{"formula": "amorphous Si3N4 with 4.3 NH2 and 4.3 NH per nm²", "case": "reaction N-H* + Ru(tmm)(CO)3 → N-Ru(CO)3(tmm·H)* (Ru(tmm)(CO)3 = tricarbonyl(trimethylenemethane)ruthenium) at a full inhibitor layer of butanoic acid (bound by nPrCOOH + NH2* → C4H7O2* + NH3; 4.3 per nm²), 1.16 nm² cell, gas at 10 Pa", "xc": "transition-state theory on r²SCAN+rVV10", "remark": "not checked against measurements; from a constrained structure, not a true saddle; its edge-sharing tetrahedra may be unusually reactive; one patch of a glass that a learned potential made; the product can fall back, so it assumes a further step that takes 1 s; the slab has a lower form; the true top may be higher; with estimated vibrations", "log10 of the net rate per site in s⁻¹, ignoring competing reactions (150 °C)": -33.7, "log10 of the net rate per site in s⁻¹, ignoring competing reactions (250 °C)": -29.8, "log10 of the net rate per site in s⁻¹, ignoring competing reactions (350 °C)": -27.2}